r2SCAN+rVV10 run on bare Ru(0001) surface, (cyclopentadienyl)tris(dimethylamido)hafnium adsorbed on a full inhibitor layer of ethanethiol (bound by EtSH → C2H5S* + ½ H2; 6.3 per nm²), less one molecule per cell,, 1.57 nm² cell finished: shortest distance from the molecule's Hf to an inhibitor's H = 3.10 Å, vertical distance of the precursor's Hf above the undisturbed layer's highest heavy atom = 3.5 Å, Bader net charge of the adsorbate = 0.02 e
r2SCAN+rVV10 run on bare Mo(110) surface, HfCl4 adsorbed on a full inhibitor layer of butylphosphonic acid (bound by BuPO3H2 → PC4H10O3* + ½ H2; 5.9 per nm²), 1.54 nm² cell finished: shortest distance from the molecule's Hf to an inhibitor's H = 2.84 Å, vertical distance of the precursor's Hf above the undisturbed layer's highest heavy atom = 3.3 Å, Bader net charge of the adsorbate = -0.07 e